Computed values

LAK ΔSCF on r2SCAN geometries run on a-InGaZnO4 at a low density of 5.53 g/cm³, Ga atom (neighbours O at 1.83, 1.85 and 1.87 Å; H at 1.60 Å; nearest metal Zn at 2.89 Å; 1.6 Å from the defect) at an O vacancy holding one H (charge +1; as H on metal; the missing O was bonded to 1 In and 2 Ga; nearest metals Ga at 1.7 Å, In at 2.2 Å, Ga at 2.5 Å, Zn at 3.0 Å and Ga at 3.5 Å) (remark: not checked against measurements; a learned potential made the glass; without the cell's charged background, about 0.2 eV higher per unit of positive charge) finished: core-level Ga 2p binding-energy shift (relative to its element's mean in the defect-free film) = 0.13 eV